First-principles data

LaZnFeTiO$_{6}$ (space group Pc, #7) by r2SCAN+U -> average Bader volume of La 17.0 Å³, average Bader volume of Zn 10.8 Å³, average Bader volume of Fe 8.3 Å³, average Bader volume of Ti 7.3 Å³, average Bader volume of O 12.9 Å³
PtIn$_{10}$Se$_{10}$ (space group Pbam, #55) by r2SCAN+rVV10 -> average Bader volume of Pt 27.3 Å³, average Bader volume of In 21.6 Å³, average Bader volume of Se 31.4 Å³
NbRh$_{3}$Sn$_{2}$ (space group Imma, #74) by DFT-r2SCAN -> average Bader volume of Nb 14.0 Å³, average Bader volume of Rh 17.6 Å³, average Bader volume of Sn 15.9 Å³
C$_{14}$H$_{17}$N$_{5}$ (space group P$\bar{1}$, #2) by r2SCAN+rVV10 -> average Bader volume of C 9.3 Å³, average Bader volume of H 6.1 Å³, average Bader volume of N 13.8 Å³
Gd$_{3}$Mg$_{3}$AuTl$_{2}$ (space group P$\bar{6}$2m, #189) by DFT-r2SCAN -> average Bader volume of Gd 21.0 Å³, average Bader volume of Mg 8.6 Å³, average Bader volume of Au 47.8 Å³, average Bader volume of Tl 43.7 Å³
C9H9Cl2N3O3S (space group P-1) by r2SCAN+rVV10 -> average Bader volume of C 9.5 Å³, average Bader volume of H 4.9 Å³, average Bader volume of O 16.8 Å³, average Bader volume of N 13.6 Å³, average Bader volume of S 5.0 Å³, average Bader volume of Cl 30.2 Å³
Na$_{2}$RhO$_{2}$F (space group P$\bar{3}$m1, #164) by DFT-r2SCAN -> average Bader volume of Na 7.5 Å³, average Bader volume of Rh 12.5 Å³, average Bader volume of O 11.6 Å³, average Bader volume of F 15.6 Å³
TiV$_{4}$Ru$_{5}$ (space group P4/mmm, #123) by DFT-r2SCAN -> average Bader volume of Ti 8.8 Å³, average Bader volume of V 9.4 Å³, average Bader volume of Ru 18.0 Å³
C$_{14}$H$_{12}$BClN$_{2}$O$_{2}$ (space group C2/m, #12) by r2SCAN+rVV10 -> average Bader volume of C 10.5 Å³, average Bader volume of H 5.8 Å³, average Bader volume of B 2.2 Å³, average Bader volume of O 19.0 Å³, average Bader volume of N 14.3 Å³, average Bader volume of Cl 31.0 Å³
CsLiSnS2 (space group C2/m) by r2SCAN+rVV10 -> average Bader volume of Cs 37.4 Å³, average Bader volume of Li 3.4 Å³, average Bader volume of Sn 27.1 Å³, average Bader volume of S 35.7 Å³
SrNiF$_{6}$ (space group R$\bar{3}$m, #166) by r2SCAN+U -> average Bader volume of Sr 16.1 Å³, average Bader volume of Ni 6.0 Å³, average Bader volume of F 12.4 Å³
KCu2ICl2 (space group P21/m) by r2SCAN+rVV10 -> average Bader volume of K 21.1 Å³, average Bader volume of Cu 13.1 Å³, average Bader volume of I 41.3 Å³, average Bader volume of Cl 29.0 Å³
C$_{12}$H$_{25}$NO$_{5}$ (space group P1, #1) by r2SCAN+rVV10 -> average Bader volume of C 7.6 Å³, average Bader volume of H 5.7 Å³, average Bader volume of O 16.7 Å³, average Bader volume of N 11.9 Å³
SnC$_{5}$ONH$_{4}$SCl (space group P$\bar{1}$, #2) by r2SCAN+rVV10 -> average Bader volume of Cl 32.5 Å³
Cs$_{2}$RbTlF$_{6}$ (space group Fm$\bar{3}$m, #225) by DFT-r2SCAN -> average Bader volume of Cs 38.5 Å³, average Bader volume of Rb 23.6 Å³, average Bader volume of Tl 14.7 Å³, average Bader volume of F 17.7 Å³
Cs$_{2}$AgMnCl$_{5}$ (space group Cmc2$_{1}$, #36) by r2SCAN+U+rVV10 -> average Bader volume of Cs 36.5 Å³, average Bader volume of Ag 21.7 Å³, average Bader volume of Mn 12.8 Å³, average Bader volume of Cl 32.2 Å³